DFT results

r²SCAN+D3(BJ) gives Ga$_\text{Al}^{0}$ (site 1 of 2) in AlGaSb$_{2}$ [C222, No. 21] (24-atom simulation cell, with respect to the elemental phases) an E$_{form}$ of 0.0 eV. r²SCAN+rVV10 gives Zr$_\text{Ba}^{0}$ (site 2 of 2) in Ti$_{2}$ZrBa$_{3}$O$_{9}$ [P$\bar{3}$m1, No. 164] (30-atom simulation cell, with respect to the elemental phases) (remark: doubtful: it includes the strain energy of another functional's geometry) an E$_{form}$ of 4.7 eV. PBEsol predicts that V$_\text{Ta}^{0}$ (site 1 of 2) in Ta$_{3}$ZrC$_{4}$ [I4/mmm, No. 139] (40-atom simulation cell, with respect to the elemental phases) (remark: doubtful) has an E$_{form}$ of 5.3 eV. vdW-DF-cx gives a neutral Al-on-Ru antisite (next to 6 Al and 2 Ti) in TiRu6Al5 [I4/mmm] (24-atom cell, from the pure elements) (remark: doubtful: it includes the strain energy of another functional's geometry) an E$_{form}$ of 0.0 eV. r²SCAN+D4 predicts that Al$_\text{Sb}^{0}$ (site 3 of 3) in AlGa$_{6}$AsSb$_{6}$ [Imm2, No. 44] (28-atom simulation cell, with respect to the elemental phases) (remark: doubtful: it includes the strain energy of another functional's geometry) has an E$_{form}$ of 2.1 eV. r2SCAN gives v$_\text{V}^{0}$ in scheelite-type VScO$_{4}$ [I4$_{1}$/a, No. 88] (24-atom simulation cell, with respect to the elemental phases) an E$_{form}$ of 15.8 eV. MS1 predicts that V$_\text{O}^{0}$ in pyrite-type CdO$_{2}$ (supercell size: 24 atoms, chemical potential limit: Cd-rich) (remark: doubtful: it includes the strain energy of another functional's geometry) has an E$_{form}$ of -0.3 eV. MACE-MPA-0 (machine-learned potential) gives V$_\text{Ta}^{0}$ (site 2 of 3) in Ta$_{5}$TiC$_{3}$ [R3, No. 146] (36-atom simulation cell, with respect to the elemental phases) an E$_{form}$ of 4.5 eV.